At the DFT (r2SCAN) level, a nanosheet of In$_3$GaTeSe$_3$ shows an energy of mixing from In3GaSe4 and In3GaTe4 as such sheets of 9.913 meV/atom.
According to vdW-DF-cx, a nanosheet of In$_3$GaTe$_2$Se$_2$ (remark: doubtful: it includes the strain energy of another functional's geometry) has an energy of mixing from In3GaSe4 and In3GaTe4 as such sheets of 14.04 meV/atom.
According to DFT (r2SCAN), a nanosheet of In$_3$GaTe$_3$Se has an energy of mixing from In3GaSe4 and In3GaTe4 as such sheets of 24.52 meV/atom.